1. RbNa2P [R3m]: DFT (LDA) density of states within about 0.2 eV of the Fermi energy 0.235 states/eV per atom, average Fermi velocity 1.288 10⁵ m/s
2. Ag3GeF7 [R3m]: DFT (PBEsol) calculated E_g (direct) 0.725 eV
3. Ba2IrPtSe6 [Fm-3m]: LAK (remark: doubtful) density of states within about 0.2 eV of the Fermi energy 1.204 states/eV per atom
4. Mn3AuN [P-4m2], +3% biaxial strain in the (110) plane: DFT (r2SCAN) calculated energy gap 0.00 eV
5. Ta2Ir5RuGe4 [I4/mmm], +0.8% biaxial strain in the (001) plane: DFT (r2SCAN) lattice parameter a 4.143 Å, c lattice constant 20.62 Å, density ρ 16.08 g/cc, average nearest-neighbor distance 2.633 Å, minimum distance from Ir to its nearest neighbors 2.573 Å, longest Ir bond length in the first coordination shell 3.142 Å
6. MnAl6Ga2 [P-62m]: DFT (LDA) volume 15.0 A^3/atom
7. Rh4CuZnGa2 [P4/mmm], P4/mmm order with 100% unlike pairs: DFT (PBEsol) calculated energy gap 0.00 eV
8. Ni8Ag [I4/mmm]: DFT (PBEsol) ΔE_f 0.11 eV atom⁻¹
9. C2H8ClN5O [P-1], -4.5% uniaxial strain along [001], other dimensions held: r2SCAN+D3(BJ) E_strained − E_unstrained 3.561 meV per atom, applied uniaxial stress (σ > 0 for tension) -2.970 GPa
10. Sc2ZnSnN4 [Pm]: DFT (PBEsol) (remark: doubtful) ⟨ε_∞⟩ 7.283, long-wavelength refractive index n_∞ averaged over polarisation directions 2.699
11. MnCo2Ge [Fm-3m], +1.5% biaxial strain in the (001) plane: DFT (PBEsol) volume 11.4 A^3/atom
12. MgSiAsP [C2], C2 order: hybrid DFT (HSE06) ΔE relative to the I212121 configuration 0.466 meV per atom
13. Nb2HfO6 [C2/c]: DFT (PBEsol) density of states within about 0.4 eV of the Fermi energy 0.200 states/eV per atom
14. Cs2PbSi [Cmcm]: DFT (r2SCAN) density of states within about 0.2 eV of the Fermi energy 0.667 states/eV per atom
15. Mo2Al3 [I4/mmm], at 1.5 GPa: DFT (PBEsol) R at 589 nm 56.21 %, n(589 nm) 2.998, extinction coefficient k at 589 nm 3.376, n(193 nm) 1.807, extinction coefficient k at 193 nm 3.050
16. Ba2SrAl2SnO9 [P-3m1]: SCAN density of states within about 0.4 eV of the Fermi energy 0.703 states/eV per atom